Simulation summary

Li8BC7 (No. 12), far pair
functional: r2SCAN meta-GGA
shortest distance between the two B atoms: 3.913 Å